{"compound": "wurtzite GaN", "space_group": "P63mc", "system": "Rh on Ga's site, charge -1, spin 3/2, about C3v symmetry", "method": "DD-PBE0 on HSE06 geometries", "total spin population on the Ga atoms [electrons]": 0.13, "total spin population on the N atoms [electrons]": 0.80, "total spin population on the Rh atoms [electrons]": 2.07}
{"compound": "monoclinic InGaZnO₄", "space_group": "P2/m", "system": "zinc–tin defect pair (Zn_Ga–Sn_Ga), row-ordered Ga/Zn, q = +1, S = 1/2, approximately C1 symmetry", "method": "PBEsol on HSE06 geometries", "total spin population on the Ga atoms [electrons]": -0.01, "total spin population on the In atoms [electrons]": 0.00, "total spin population on the O atoms [electrons]": 0.91, "total spin population on the Sn atoms [electrons]": 0.00, "total spin population on the Zn atoms [electrons]": 0.10}
{"compound": "3C-GaP", "system": "vacancy–magnesium defect pair (V_P–Mg_Ga), net charge -3, electron spin 1/2, roughly Cs local symmetry", "method": "PBEsol on HSE06 geometries", "total spin population on the Ga atoms [electrons]": 0.53, "total spin population on the Mg atoms [electrons]": 0.06, "total spin population on the P atoms [electrons]": 0.41}
{"compound": "monoclinic Ga₂O₃", "system": "lithium–hafnium defect pair (Li_Ga–Hf_Ga), net charge 0, electron spin 1/2, host Ga sites with 6 bonds to O averaging 2.00 Å and 6 averaging 2.00 Å, symmetry close to C1", "method": "PBEsol on HSE06 geometries", "total spin population on the Ga atoms [electrons]": -0.01, "total spin population on the Hf atoms [electrons]": 0.00, "total spin population on the Li atoms [electrons]": 0.00, "total spin population on the O atoms [electrons]": 1.01}
{"compound": "diamond cubic Si", "system": "tellurium–gallium defect pair (Te_Si–Ga_Si), defect charge 0, electron spin 1/2, point symmetry close to C_3v", "method": "DD-PBE0 on HSE06 geometries", "remark": "the cell is far too small for this state; sensitive to the k-mesh", "total spin population on the Ga atoms [electrons]": 0.02, "total spin population on the Si atoms [electrons]": 0.96, "total spin population on the Te atoms [electrons]": 0.03}
{"compound": "alpha-quartz SiO₂", "space_group": "P3₂21", "system": "gallium–gallium defect pair (Ga_Si–Ga_Si), spin-1/2 center with charge -1 and roughly C1 symmetry", "method": "DD-PBE0 on HSE06 geometries", "total spin population on the Ga atoms [electrons]": -0.01, "total spin population on the O atoms [electrons]": 1.01, "total spin population on the Si atoms [electrons]": 0.00}
{"compound": "MgO", "space_group": "Fm-3m", "system": "Ga on Mg's site, charge 0, spin 1/2, about Oh symmetry", "method": "HSE06", "remark": "this charge is never the stable one", "total spin population on the Ga atoms [electrons]": 0.38, "total spin population on the Mg atoms [electrons]": 0.10, "total spin population on the O atoms [electrons]": 0.52}